Relaxed structures from a DFT study of Mo(acac)3 adsorbed on Mo(110) precovered with 6.8 NH per nm²

They can include metastable forms and reference structures, such as a clean host or a free molecule. Learned potentials proposed many of the starting structures, and made any amorphous part.

A slab (C15H33Mo101N12O6), relaxed in rev-vdW-DF2 with the first 50 atoms held:
167
Lattice="13.6343 0 0 -4.5448 12.8545 0 0 0 27.5" pbc="T T F"
Mo 0 0 6
Mo 2.727 0 6
Mo 5.454 0 6
Mo 8.181 0 6
Mo 10.907 0 6
Mo -0.909 2.571 6
Mo 1.818 2.571 6
Mo 4.545 2.571 6
Mo 7.272 2.571 6
Mo 9.998 2.571 6
Mo -1.818 5.142 6
Mo 0.909 5.142 6
Mo 3.636 5.142 6
Mo 6.363 5.142 6
Mo 9.089 5.142 6
Mo -2.727 7.713 6
Mo 0 7.713 6
Mo 2.727 7.713 6
Mo 5.454 7.713 6
Mo 8.181 7.713 6
Mo -3.636 10.284 6
Mo -0.909 10.284 6
Mo 1.818 10.284 6
Mo 4.545 10.284 6
Mo 7.272 10.284 6
Mo 0.909 1.286 8.226
Mo 3.636 1.286 8.226
Mo 6.363 1.286 8.226
Mo 9.089 1.286 8.226
Mo 11.816 1.286 8.226
Mo 0 3.856 8.226
Mo 2.727 3.856 8.226
Mo 5.454 3.856 8.226
Mo 8.181 3.856 8.226
Mo 10.907 3.856 8.226
Mo -0.909 6.427 8.226
Mo 1.818 6.427 8.226
Mo 4.545 6.427 8.226
Mo 7.272 6.427 8.226
Mo 9.999 6.427 8.226
Mo -1.818 8.998 8.226
Mo 0.909 8.998 8.226
Mo 3.636 8.998 8.226
Mo 6.363 8.998 8.226
Mo 9.089 8.998 8.226
Mo -2.727 11.569 8.226
Mo 0 11.569 8.226
Mo 2.727 11.569 8.226
Mo 5.454 11.569 8.226
Mo 8.181 11.569 8.226
Mo 0.005 0.03 10.416
Mo 2.721 0.009 10.424
Mo 1.829 2.583 10.448
Mo 9.984 2.65 10.449
Mo 0.902 5.124 10.425
Mo 3.66 5.054 10.434
Mo 0.005 7.685 10.428
Mo 8.161 7.782 10.443
Mo 1.852 10.204 10.432
Mo -3.647 10.326 10.436
Mo 7.249 10.35 10.428
Mo 0.909 12.776 10.438
Mo 8.187 0.014 10.457
Mo 10.89 0.096 10.461
Mo 4.543 2.505 10.478
Mo -0.908 2.572 10.462
Mo 7.259 2.576 10.471
Mo 6.348 5.121 10.481
Mo 11.803 5.149 10.472
Mo 9.084 5.221 10.506
Mo 2.73 7.633 10.459
Mo -2.731 7.731 10.468
Mo 5.436 7.703 10.468
Mo -0.895 10.261 10.454
Mo 4.556 10.309 10.47
Mo 6.396 0.978 12.636
Mo 0.854 1.186 12.622
Mo 8.981 1.589 12.637
Mo 0.017 3.871 12.566
Mo 1.966 6.276 12.63
Mo -1.813 9 12.608
Mo -0.04 11.533 12.594
Mo 8.033 11.725 12.649
Mo 3.649 1.127 12.674
Mo 5.511 3.523 12.725
Mo 10.932 3.833 12.69
Mo 8.151 4.203 12.739
Mo 4.7 6.069 12.668
Mo 7.221 6.834 12.682
Mo 3.733 8.61 12.693
Mo 9.033 9.144 12.729
Mo 6.237 9.426 12.685
Mo 2.714 11.185 12.684
Mo -2.757 11.479 12.663
Mo 5.273 11.954 12.695
Mo 11.721 1.403 12.756
Mo 2.757 3.775 12.818
Mo -0.884 6.495 12.78
Mo 9.984 6.501 12.789
Mo 0.938 8.877 12.753
N 8.053 0.004 13.702
N 7.254 2.56 13.718
N 6.431 5.164 13.723
N 5.487 7.723 13.735
N 4.466 10.301 13.74
N -4.092 12.435 13.865
N 8.662 7.564 13.962
N 2.281 7.821 13.979
N -0.556 8.184 13.979
N -3.071 9.868 13.955
N 7.695 10.162 13.982
N 1.2 10.582 13.962
O -1.055 4.085 14.404
O 9.743 4.124 14.388
H 8.015 0.029 14.732
H 7.342 2.52 14.748
C -1 5.481 14.736
Mo 0.512 2.637 14.765
H 6.4 5.186 14.751
C 11.268 6.056 14.774
H 5.5 7.686 14.766
H 4.456 10.318 14.772
C 3.654 3.113 14.875
O 2.345 3.627 14.876
C 9.971 5.411 14.851
H -4.115 12.478 14.891
O 12.319 1.519 14.998
C 3.807 1.639 15.02
H 2.242 7.721 15.002
H 8.578 7.668 14.976
H -0.587 8.249 15.002
H -3.115 9.905 14.98
H 7.791 10.213 15.006
H 1.165 10.547 14.989
H 4.84 1.338 15.227
H -2.386 7.004 15.326
H 6.176 12.338 15.279
C 2.844 0.804 15.621
H 9.701 0.907 15.552
O 1.596 1.096 15.718
H 4.388 4.985 15.704
H 0.888 5.368 15.793
H 8.038 5.659 15.843
H 5.53 3.609 15.884
C 4.469 3.902 15.889
C -0.126 5.771 15.934
H -1.927 11.537 15.917
C 10.519 0.309 15.988
H -0.24 12.116 16.041
C 11.729 1.174 16.117
C 9.116 5.695 16.065
H -0.038 6.855 16.093
C -1.286 12.361 16.263
H 9.354 6.659 16.535
O 0.297 3.024 16.849
H 9.331 4.906 16.808
H 4.067 3.69 16.898
H -0.545 5.331 16.855
H 5.656 12.763 16.959
C 12.129 1.581 17.392
H -1.415 12.454 17.355
C -0.476 2.485 17.708
H 11.543 1.191 18.223
C -0.243 2.891 19.141
H -0.381 3.978 19.242
H 0.801 2.674 19.414
H 12.718 2.378 19.838

A slab (C15H33Mo101N12O6), relaxed in rev-vdW-DF2 with the first 50 atoms held:
167
Lattice="13.6343 0 0 -4.5448 12.8545 0 0 0 27.5" pbc="T T F"
Mo 0 0 6
Mo 2.727 0 6
Mo 5.454 0 6
Mo 8.181 0 6
Mo 10.907 0 6
Mo -0.909 2.571 6
Mo 1.818 2.571 6
Mo 4.545 2.571 6
Mo 7.272 2.571 6
Mo 9.998 2.571 6
Mo -1.818 5.142 6
Mo 0.909 5.142 6
Mo 3.636 5.142 6
Mo 6.363 5.142 6
Mo 9.089 5.142 6
Mo -2.727 7.713 6
Mo 0 7.713 6
Mo 2.727 7.713 6
Mo 5.454 7.713 6
Mo 8.181 7.713 6
Mo -3.636 10.284 6
Mo -0.909 10.284 6
Mo 1.818 10.284 6
Mo 4.545 10.284 6
Mo 7.272 10.284 6
Mo 0.909 1.286 8.226
Mo 3.636 1.286 8.226
Mo 6.363 1.286 8.226
Mo 9.089 1.286 8.226
Mo 11.816 1.286 8.226
Mo 0 3.856 8.226
Mo 2.727 3.856 8.226
Mo 5.454 3.856 8.226
Mo 8.181 3.856 8.226
Mo 10.907 3.856 8.226
Mo -0.909 6.427 8.226
Mo 1.818 6.427 8.226
Mo 4.545 6.427 8.226
Mo 7.272 6.427 8.226
Mo 9.999 6.427 8.226
Mo -1.818 8.998 8.226
Mo 0.909 8.998 8.226
Mo 3.636 8.998 8.226
Mo 6.363 8.998 8.226
Mo 9.089 8.998 8.226
Mo -2.727 11.569 8.226
Mo 0 11.569 8.226
Mo 2.727 11.569 8.226
Mo 5.454 11.569 8.226
Mo 8.181 11.569 8.226
Mo 2.735 0.029 10.401
Mo -0.884 2.551 10.442
Mo 1.827 2.592 10.429
Mo 4.524 2.578 10.432
Mo 6.35 5.082 10.429
Mo 0.897 5.167 10.448
Mo 8.183 7.646 10.369
Mo -3.624 10.321 10.374
Mo -4.53 12.831 10.403
Mo 0.917 12.846 10.427
Mo 6.404 12.837 10.444
Mo 10.041 2.54 10.472
Mo 7.291 2.551 10.475
Mo 3.607 5.13 10.469
Mo 9.158 5.108 10.486
Mo 11.813 5.142 10.507
Mo -2.698 7.723 10.458
Mo -0.023 7.741 10.451
Mo 2.713 7.714 10.488
Mo 5.465 7.691 10.464
Mo -0.919 10.318 10.491
Mo 1.824 10.285 10.456
Mo 4.566 10.26 10.495
Mo 7.294 10.265 10.481
Mo 3.668 12.838 10.461
Mo 0.926 1.23 12.522
Mo 9.128 8.792 12.512
Mo 9.17 1.053 12.626
Mo 3.747 1.357 12.596
Mo 0.02 3.887 12.58
Mo 5.554 3.881 12.641
Mo 7.356 6.233 12.617
Mo -1.951 9.142 12.636
Mo 8.222 11.382 12.634
Mo -0.061 11.681 12.612
Mo 11.81 1.19 12.695
Mo 6.408 1.351 12.659
Mo 10.978 3.725 12.667
Mo 8.363 3.789 12.721
Mo 4.611 6.405 12.747
Mo 1.853 6.506 12.681
Mo 5.462 11.41 12.694
Mo 2.683 3.845 12.822
Mo 9.976 6.391 12.85
Mo -0.933 6.555 12.821
Mo 6.471 8.785 12.759
Mo 3.667 8.957 12.764
Mo 0.826 9.086 12.776
Mo 2.659 11.538 12.76
Mo -2.62 11.76 12.775
N 9.87 10.281 13.748
N 7.659 0.369 13.92
N 6.889 2.94 13.895
N 3.113 5.547 13.944
N 5.956 5.456 13.932
N 8.053 7.697 13.91
N 6.841 10.54 13.937
N 4.995 8.036 14.013
N 2.152 8.123 13.962
N -0.685 8.284 13.998
N 4.023 10.633 13.973
N 1.136 10.793 13.991
O 9.824 3.933 14.417
O -1.028 3.96 14.41
O 1.264 0.242 14.507
Mo 0.374 2.296 14.624
C 9.974 5.277 14.815
C -0.991 5.358 14.753
C 11.283 5.914 14.844
H 9.747 10.218 14.768
C -1.976 12.706 14.837
H 7.72 0.374 14.944
C 3.56 0.943 14.921
O 12.173 1.343 14.924
H 7.01 2.909 14.914
O 2.315 3.086 14.904
H 8.033 7.711 14.936
H 6.063 5.42 14.951
H 3.123 5.52 14.972
H 2.223 8.026 14.983
H 5.024 7.969 15.037
H -0.662 8.308 15.025
H 6.895 10.473 14.962
H 4.105 10.556 14.994
H 1.16 10.763 15.018
C 3.414 2.333 15.114
H 4.522 0.583 15.303
H 5.466 12.742 15.258
H -2.377 6.845 15.424
H 9.582 1.575 15.601
H 4.642 4.051 15.641
H 0.924 5.179 15.727
H 7.996 5.424 15.697
C -0.076 5.59 15.933
C 10.146 0.707 15.988
C 4.419 3.036 15.991
C 9.048 5.599 15.966
H -2.601 10.934 15.959
C -1.92 11.79 16.048
C 11.584 1.082 16.071
H 5.352 2.466 16.079
H 0.032 6.663 16.149
H -0.9 11.397 16.171
H 9.164 6.637 16.312
O 0.691 2.073 16.718
H 9.301 4.936 16.814
H -0.471 5.094 16.841
H 9.745 0.415 16.967
H 3.963 3.11 16.995
H -2.186 12.357 16.961
C 12.216 1.149 17.314
C -0.11 1.588 17.591
H 11.611 0.842 18.166
H 1.256 0.788 19.033
C 0.427 1.514 18.997
H 0.843 2.49 19.285
H -0.337 1.211 19.724

A slab (C15H33Mo101N12O6), relaxed in rev-vdW-DF2 with the first 50 atoms held:
167
Lattice="13.6343 0 0 -4.5448 12.8545 0 0 0 27.5" pbc="T T F"
Mo 0 0 6
Mo 2.727 0 6
Mo 5.454 0 6
Mo 8.181 0 6
Mo 10.907 0 6
Mo -0.909 2.571 6
Mo 1.818 2.571 6
Mo 4.545 2.571 6
Mo 7.272 2.571 6
Mo 9.998 2.571 6
Mo -1.818 5.142 6
Mo 0.909 5.142 6
Mo 3.636 5.142 6
Mo 6.363 5.142 6
Mo 9.089 5.142 6
Mo -2.727 7.713 6
Mo 0 7.713 6
Mo 2.727 7.713 6
Mo 5.454 7.713 6
Mo 8.181 7.713 6
Mo -3.636 10.284 6
Mo -0.909 10.284 6
Mo 1.818 10.284 6
Mo 4.545 10.284 6
Mo 7.272 10.284 6
Mo 0.909 1.286 8.226
Mo 3.636 1.286 8.226
Mo 6.363 1.286 8.226
Mo 9.089 1.286 8.226
Mo 11.816 1.286 8.226
Mo 0 3.856 8.226
Mo 2.727 3.856 8.226
Mo 5.454 3.856 8.226
Mo 8.181 3.856 8.226
Mo 10.907 3.856 8.226
Mo -0.909 6.427 8.226
Mo 1.818 6.427 8.226
Mo 4.545 6.427 8.226
Mo 7.272 6.427 8.226
Mo 9.999 6.427 8.226
Mo -1.818 8.998 8.226
Mo 0.909 8.998 8.226
Mo 3.636 8.998 8.226
Mo 6.363 8.998 8.226
Mo 9.089 8.998 8.226
Mo -2.727 11.569 8.226
Mo 0 11.569 8.226
Mo 2.727 11.569 8.226
Mo 5.454 11.569 8.226
Mo 8.181 11.569 8.226
Mo 1.804 2.555 10.449
Mo 7.222 2.586 10.423
Mo 3.668 5.121 10.422
Mo 6.387 5.139 10.421
Mo 11.811 5.125 10.446
Mo 9.071 5.168 10.416
Mo -2.672 7.712 10.403
Mo 5.51 7.733 10.421
Mo -3.616 10.286 10.436
Mo -0.888 10.271 10.426
Mo 4.58 10.268 10.428
Mo 0.904 12.835 10.428
Mo 4.54 2.602 10.479
Mo 9.96 2.58 10.48
Mo 12.704 2.565 10.491
Mo 0.927 5.116 10.463
Mo 0.038 7.673 10.461
Mo 2.767 7.685 10.498
Mo 8.205 7.713 10.462
Mo 1.833 10.266 10.46
Mo 7.306 10.283 10.464
Mo -1.811 12.846 10.456
Mo 6.366 12.846 10.487
Mo -4.538 12.853 10.483
Mo 3.619 12.851 10.456
Mo 6.285 1.223 12.579
Mo 10.72 3.948 12.625
Mo 1.965 6.342 12.629
Mo 4.856 6.508 12.608
Mo 10.215 6.49 12.566
Mo -1.744 8.933 12.617
Mo 3.612 1.179 12.665
Mo 8.953 1.25 12.657
Mo 2.526 3.655 12.683
Mo 7.963 3.724 12.713
Mo -0.185 3.83 12.7
Mo 7.497 6.41 12.662
Mo 0.917 9 12.712
Mo 3.656 8.982 12.667
Mo 9.247 8.96 12.679
Mo -2.633 11.444 12.708
Mo 0.077 11.47 12.676
Mo 2.787 11.487 12.679
Mo 8.28 11.549 12.742
Mo 5.485 11.631 12.661
Mo 0.906 1.193 12.773
Mo 11.729 1.317 12.769
Mo 5.241 4.007 12.794
Mo -0.793 6.406 12.767
Mo 6.459 9.028 12.757
N 3.521 5.238 13.705
N 9.082 5.185 13.732
N 2.257 7.989 13.848
N 10.258 0.422 13.943
N 7.851 8.017 13.943
N 5.006 8.092 13.94
N 6.766 10.701 13.942
N 2.29 0.227 13.957
N 13.062 0.37 13.992
N 1.123 2.92 14
N 11.958 3.05 13.966
N 9.602 10.557 13.986
O 5.008 1.618 14.314
O 7.586 1.286 14.373
C 7.778 2.663 14.709
H 3.484 5.281 14.733
Mo 1.439 12.644 14.678
C 5.178 2.96 14.766
C 6.545 3.459 14.782
H 9.112 5.215 14.759
O -0.656 6.833 14.765
C 0.1 9.734 14.796
O -0.042 11.193 14.774
H 2.408 7.895 14.858
C -1.285 9.178 14.884
H 2.398 0.155 14.977
H 10.252 0.322 14.965
H 13.101 0.324 15.019
H 1.083 2.867 15.025
H 12.053 3.031 14.989
C -1.555 7.795 15.005
H 5.02 7.973 14.959
H 7.908 8.008 14.969
H 9.589 10.576 15.014
H 6.897 10.751 14.958
O 2.978 11.406 15.159
H 6.65 4.368 15.386
H -2.022 9.827 15.376
H 5.064 10.052 15.38
H 10.564 6.347 15.53
H 9.738 2.429 15.62
H 3.229 3.091 15.703
C 10.901 7.347 15.836
H 10.066 8.059 15.792
C 8.735 2.799 15.876
C 4.289 3.252 15.949
H 1.933 9.59 16.011
C 0.871 9.336 16.053
H 8.829 3.848 16.194
H 0.77 8.253 16.219
H 4.419 4.29 16.295
C 3.607 11.304 16.307
C 4.678 10.263 16.381
O 5.936 0.386 16.7
H 8.356 2.226 16.742
H 4.563 2.581 16.781
H 4.254 9.325 16.787
H -2.39 7.272 16.884
H 0.425 9.859 16.921
H 5.493 10.568 17.054
C 3.28 12.021 17.465
C 6.764 0.066 17.634
H 3.906 11.823 18.336
H 6.564 1.834 18.828
C 6.536 0.74 18.96
H 5.532 0.489 19.336
H 7.282 0.45 19.71
